- hydroxylated m-HfO$_2$($\bar{1}$11) slab with 2.3 singly coordinated and 2.3 bridge-bonded OH groups per nm² of surface, surface Hf atom (bonded to 6 O, and to I of the adsorbate; 1.5 Å below the adsorbate-free surface's top heavy atom) beside reacted HI (split into I (on Hf) and H (on O)), θ = 0.76 nm⁻²: HSE06 ΔSCF on r2SCAN+rVV10 geometries (remark: its lab check passed, but had no case like this; its calibration, in a metal, may not carry over; other products may be lower; less sure for a transition metal in a compound) binding energy E$_b$ of the hafnium 4f7/2 level with respect to the vacuum level of the surface without adsorbates (calibrated to one measured line) 21.33 eV